{"formula": "trirutile-type lithium hexafluorotitanate", "case": "-1% strain applied along the [100] axis", "xc": "SevenNet-l3i5 (machine-learned potential)", "elastic strain energy [meV/atom]": 0.209, "σ (uniaxial, tension positive) [GPa]": -0.592}